Within r²SCAN, CuPt2Sr4 (R-3m) is found to have a plasma frequency of 2.98 eV, a rms Fermi velocity of 3.92 ×10⁵ m/s, a resistivity times mean free path of 23.3 ×10⁻¹⁶ Ω m², a lowest plasma frequency of 2.98 eV, a highest plasma frequency of 3.00 eV and a resistivity times mean free path along best axis of 22.0 ×10⁻¹⁶ Ω m².

Within r²SCAN, Al4Au2Zr3 (C2/m) is found to have a plasma frequency of 3.26 eV, a rms Fermi velocity of 4.05 ×10⁵ m/s, a resistivity times mean free path of 19.7 ×10⁻¹⁶ Ω m², a lowest plasma frequency of 2.68 eV, a highest plasma frequency of 4.10 eV and a resistivity times mean free path along best axis of 14.2 ×10⁻¹⁶ Ω m².